Crystal, Space group, System, Method, Remark, Result
rock-salt lithium chloride(001) surface, -, 7.7-Å-thick slab, DFT-PBE, -, nearest-neighbor distance averaged over all atoms 2.516 angstrom; separation of the film's two opposite outermost atomic planes 5.246 angstrom; shortest interatomic distance d_min 2.458 angstrom
B2 FeRh, Pm-3m, "(110) surface, 10.6 Å film", DFT-PBE, -, nearest-neighbor distance averaged over all atoms 2.568 angstrom; separation of the film's two opposite outermost atomic planes 8.604 angstrom; shortest interatomic distance d_min 2.509 angstrom
PbSnI4, P2/m, "sheet, 2 ML", PBE+D3(BJ), -, nearest-neighbor distance averaged over all atoms 3.197 angstrom; distance between the outermost atomic planes 10.83 angstrom; mean interlayer distance 7.017 angstrom
iron diantimonide (FeSb2), Pnnm, "(001) surface plane, 6.2-Å-thick slab", DFT-PBEsol, doubtful, nearest-neighbor distance averaged over all atoms 2.439 angstrom; separation of the film's two opposite outermost atomic planes 4.522 angstrom; shortest interatomic distance d_min 2.418 angstrom
Pt6STe5(010) surface, Cm, 5.8-Å-thick slab, DFT-PBEsol, -, nearest-neighbor distance averaged over all atoms 2.512 angstrom; separation of the film's two opposite outermost atomic planes 5.060 angstrom; shortest interatomic distance d_min 2.336 angstrom
1H-CaAlSi(11-20) surface, -, 4.2-Å-thick slab, DFT-PBE, -, nearest-neighbor distance averaged over all atoms 2.655 angstrom; separation of the film's two opposite outermost atomic planes 2.488 angstrom; shortest interatomic distance d_min 2.417 angstrom
ordered W0.5Mo0.5Te2, Pmmn, "sheet, 2 ML", rev-vdW-DF2, -, nearest-neighbor distance averaged over all atoms 2.738 angstrom; distance between the outermost atomic planes 10.70 angstrom; mean interlayer distance 7.062 angstrom
As, Cmce, "sheet, 2 layers", r2SCAN+D3(BJ), -, nearest-neighbor distance averaged over all atoms 2.469 angstrom; distance between the outermost atomic planes 7.918 angstrom; mean interlayer distance 5.541 angstrom
Ba2LiOsO6(110) surface, Fm-3m, 11.4-Å-thick slab, DFT-PBEsol, -, nearest-neighbor distance averaged over all atoms 2.062 angstrom; separation of the film's two opposite outermost atomic planes 10.99 angstrom; shortest interatomic distance d_min 1.798 angstrom
red copper oxide (Cu2O), Pn-3m, "(111) surface plane, 9.8-Å-thick slab", DFT-PBEsol, -, nearest-neighbor distance averaged over all atoms 1.829 angstrom; separation of the film's two opposite outermost atomic planes 8.642 angstrom; shortest interatomic distance d_min 1.807 angstrom
zircon-type hafnium(IV) silicate(110) surface, -, 9.3-Å-thick slab, DFT-PBEsol, -, nearest-neighbor distance averaged over all atoms 1.726 angstrom; separation of the film's two opposite outermost atomic planes 8.892 angstrom; shortest interatomic distance d_min 1.632 angstrom
CoFe(010) surface, Cmmm, 16.1-Å-thick slab, DFT-PBE, -, nearest-neighbor distance averaged over all atoms 2.435 angstrom; separation of the film's two opposite outermost atomic planes 14.26 angstrom; shortest interatomic distance d_min 2.383 angstrom
TlGaSeTe, P-3m1, "sheet, 1L nanosheet", PBE+D3(BJ), -, nearest-neighbor distance averaged over all atoms 2.661 angstrom; distance between the outermost atomic planes 5.320 angstrom; lattice parameter a 4.069 angstrom
TiSi3C4(11-20) surface, P3m1, 7.8-Å-thick slab, DFT-PBE, -, nearest-neighbor distance averaged over all atoms 1.862 angstrom; separation of the film's two opposite outermost atomic planes 6.651 angstrom; shortest interatomic distance d_min 1.770 angstrom
TiIrO4(100) surface, Cmmm, 12.7-Å-thick slab, DFT (LDA), -, nearest-neighbor distance averaged over all atoms 1.901 angstrom; separation of the film's two opposite outermost atomic planes 11.95 angstrom; shortest interatomic distance d_min 1.829 angstrom
WC-type vanadium(III) nitride(11-20) surface, -, 6.8-Å-thick slab, DFT-PBEsol, -, nearest-neighbor distance averaged over all atoms 1.968 angstrom; separation of the film's two opposite outermost atomic planes 5.215 angstrom; shortest interatomic distance d_min 1.887 angstrom
ordered MoSe1.5Te0.5, -, sheet, DFT-PBEsol, -, nearest-neighbor distance averaged over all atoms 2.546 angstrom; distance between the outermost atomic planes 3.548 angstrom; lattice parameter a 3.324 angstrom; cell length b 5.745 angstrom; average bond length from Se to its 3 closest atoms 2.519 angstrom
ScAlCTe(11-20) surface, R3m, 11.4-Å-thick slab, DFT-PBEsol, -, nearest-neighbor distance averaged over all atoms 2.125 angstrom; separation of the film's two opposite outermost atomic planes 10.79 angstrom; shortest interatomic distance d_min 1.847 angstrom
ordered In0.75Ga0.25Te, Pm, "sheet, 2 ML", r2SCAN+D3(BJ), -, nearest-neighbor distance averaged over all atoms 2.727 angstrom; distance between the outermost atomic planes 14.36 angstrom; mean interlayer distance 8.831 angstrom
WMoSi4, C2/m, "(100) surface, 15.8 Å film", DFT-PBE, -, nearest-neighbor distance averaged over all atoms 2.577 angstrom; separation of the film's two opposite outermost atomic planes 14.25 angstrom; shortest interatomic distance d_min 2.527 angstrom
MgNSe3, R-3, "sheet, 1L nanosheet", PBE+D3(BJ), -, nearest-neighbor distance averaged over all atoms 2.053 angstrom; distance between the outermost atomic planes 3.318 angstrom; lattice parameter a 5.992 angstrom
ZrWTe8(100) surface, P422, 6.5-Å-thick slab, DFT-PBEsol, -, nearest-neighbor distance averaged over all atoms 2.824 angstrom; separation of the film's two opposite outermost atomic planes 4.343 angstrom; shortest interatomic distance d_min 2.796 angstrom
NaGeN, P63mc, "(11-20) surface, 6.2 Å film", DFT-PBE, -, nearest-neighbor distance averaged over all atoms 2.038 angstrom; separation of the film's two opposite outermost atomic planes 5.291 angstrom; shortest interatomic distance d_min 1.858 angstrom
BiSbSeTe2, R3m, "sheet, 2 ML", rev-vdW-DF2, -, nearest-neighbor distance averaged over all atoms 3.032 angstrom; distance between the outermost atomic planes 17.24 angstrom; mean interlayer distance 10.06 angstrom